Simulation summary

tetragonal MnZr4 (I4/m), (110) facet, thickness t = 11.0 Å | r2SCAN | nearest-neighbor distance averaged over all atoms 2.704 Å | separation of the film's two opposite outermost atomic planes 9.149 Å | shortest interatomic distance d_min 2.537 Å
tetragonal CuZr4Mg (P4/mmm), (101) facet, thickness t = 12.1 Å | r2SCAN | nearest-neighbor distance averaged over all atoms 2.939 Å | separation of the film's two opposite outermost atomic planes 11.10 Å | shortest interatomic distance d_min 2.777 Å
tetragonal gallium(III) phosphide (P4_2/mnm), (001) facet, thickness t = 7.7 Å | HSE06 | nearest-neighbor distance averaged over all atoms 2.311 Å | separation of the film's two opposite outermost atomic planes 6.143 Å | shortest interatomic distance d_min 2.294 Å
orthorhombic Co2Fe3Mn (Cmmm), (010) facet, thickness t = 6.0 Å | PBEsol | nearest-neighbor distance averaged over all atoms 2.377 Å | separation of the film's two opposite outermost atomic planes 3.970 Å | shortest interatomic distance d_min 2.329 Å
Zr2N2S (P-3m1), (11-20) surface, 5.4 Å film | HSE06 | nearest-neighbor distance averaged over all atoms 2.192 Å | separation of the film's two opposite outermost atomic planes 3.748 Å | shortest interatomic distance d_min 2.023 Å
orthorhombic VZnO3 (Cmcm), (010) facet, thickness t = 10.2 Å | HSE06 | nearest-neighbor distance averaged over all atoms 1.805 Å | separation of the film's two opposite outermost atomic planes 9.749 Å | shortest interatomic distance d_min 1.569 Å
cubic Mo3V (Fm-3m), (110) facet, thickness t = 4.4 Å | r2SCAN | nearest-neighbor distance averaged over all atoms 2.492 Å | separation of the film's two opposite outermost atomic planes 2.020 Å | shortest interatomic distance d_min 2.469 Å
SnPbS2, slab cut parallel to the (10-10) plane, film thickness ~8 Å, {211}-oriented with respect to the parent cubic axes, Sr in place of the outermost Pb | PBEsol | nearest-neighbor distance averaged over all atoms 2.667 Å | geometric thickness (center to center of the outermost atoms) 6.747 Å | separation between a replacement atom and the closest atom in the rest of the thin film 2.691 Å
In2IrSr, slab cut parallel to the (001) plane, thickness ~8 Å, Ga replacing the outermost In atoms | PBEsol | nearest-neighbor distance averaged over all atoms 2.649 Å | geometric thickness (center to center of the outermost atoms) 6.275 Å | separation between a replacement atom and the closest atom in the rest of the thin film 2.439 Å
rhombohedral Ni6Pt (R-3m), (11-20) facet, thickness t = 3.8 Å | PBEsol | nearest-neighbor distance averaged over all atoms 2.341 Å | separation of the film's two opposite outermost atomic planes 2.773 Å | shortest interatomic distance d_min 2.232 Å
orthorhombic ordered In0.5Ga0.5Sb (Pmc2_1), (110) facet, thickness t = 7.7 Å | r2SCAN | nearest-neighbor distance averaged over all atoms 2.670 Å | separation of the film's two opposite outermost atomic planes 5.754 Å | shortest interatomic distance d_min 2.582 Å
MgLaPt (P4/nmm), (100) surface, 8.4 Å film | r2SCAN | nearest-neighbor distance averaged over all atoms 2.800 Å | separation of the film's two opposite outermost atomic planes 6.708 Å | shortest interatomic distance d_min 2.679 Å
trigonal TaHfN2 (P-3m1), (10-10) facet, thickness t = 7.7 Å | r2SCAN | nearest-neighbor distance averaged over all atoms 2.172 Å | separation of the film's two opposite outermost atomic planes 6.364 Å | shortest interatomic distance d_min 2.115 Å
orthorhombic MoW2Ta (Imm2), (010) facet, thickness t = 6.7 Å | r2SCAN | nearest-neighbor distance averaged over all atoms 2.716 Å | separation of the film's two opposite outermost atomic planes 4.519 Å | shortest interatomic distance d_min 2.689 Å
tetragonal RuNiBaGe2 (I-4m2), (100) facet, thickness t = 4.0 Å | r2SCAN | nearest-neighbor distance averaged over all atoms 2.529 Å | separation of the film's two opposite outermost atomic planes 3.714 Å | shortest interatomic distance d_min 2.248 Å
Al4N2PAs (P3m1), (11-20) surface, 7.0 Å film | r2SCAN | nearest-neighbor distance averaged over all atoms 2.013 Å | separation of the film's two opposite outermost atomic planes 6.717 Å | shortest interatomic distance d_min 1.770 Å
trigonal GaInNAs (P3m1), (11-20) facet, thickness t = 7.5 Å | r2SCAN | nearest-neighbor distance averaged over all atoms 2.073 Å | separation of the film's two opposite outermost atomic planes 6.757 Å | shortest interatomic distance d_min 1.839 Å
Sr2Ir2Sn (C2/c), (010) surface, 9.1 Å film | r2SCAN | nearest-neighbor distance averaged over all atoms 2.724 Å | separation of the film's two opposite outermost atomic planes 7.740 Å | shortest interatomic distance d_min 2.459 Å
PtIr2Fe, slab cut parallel to the (100) plane, thickness ~8 Å, Mn replacing the outermost Fe atoms | PBEsol | nearest-neighbor distance averaged over all atoms 2.595 Å | geometric thickness (center to center of the outermost atoms) 5.799 Å | separation between a replacement atom and the closest atom in the rest of the thin film 2.653 Å
Fe8N, slab cut parallel to the (101) plane, thickness ~8 Å, Al replacing the outermost Fe atoms | PBEsol | nearest-neighbor distance averaged over all atoms 2.001 Å | geometric thickness (center to center of the outermost atoms) 7.113 Å | separation between a replacement atom and the closest atom in the rest of the thin film 1.962 Å
monoclinic AlIn3N3P (Cm), (010) facet, thickness t = 7.1 Å | r2SCAN | nearest-neighbor distance averaged over all atoms 1.937 Å | separation of the film's two opposite outermost atomic planes 6.205 Å | shortest interatomic distance d_min 1.657 Å
YScPd (Pnma), (001) surface, 4.2 Å film | r2SCAN | nearest-neighbor distance averaged over all atoms 2.585 Å | separation of the film's two opposite outermost atomic planes 2.486 Å | shortest interatomic distance d_min 2.528 Å
tetragonal Hf4SiP (P4/mcc), (101) facet, thickness t = 4.0 Å | r2SCAN | nearest-neighbor distance averaged over all atoms 2.671 Å | separation of the film's two opposite outermost atomic planes 2.646 Å | shortest interatomic distance d_min 2.599 Å
tetragonal Ga2In2Ca (I4/mmm), (100) facet, thickness t = 4.6 Å | r2SCAN | nearest-neighbor distance averaged over all atoms 2.803 Å | separation of the film's two opposite outermost atomic planes 2.670 Å | shortest interatomic distance d_min 2.591 Å